Simulation summary

* InGaZnO$_4$ (amorphous, low density, 5.24 g/cm³), In atom (bonded to 5 O; to 4 O without the defect; 2.41 Å from the defect) at interstitial H (charge -1; as a hydroxyl; nearest metals In at 2.4 Å, In at 2.5 Å, Zn at 2.6 Å, Zn at 2.8 Å and Ga at 3.1 Å): DFT-r2SCAN (remark: such values missed their lab check, which had only other elements; a learned potential made the glass; metals trap two of the electrons, and in HSE06 such forms are almost never as stable as charge +1; includes a lasting rearrangement of the glass) nuclear quadrupole interaction constant C_Q(¹¹⁵In) -207 MHz, electric-field-gradient (EFG) asymmetry η 0.24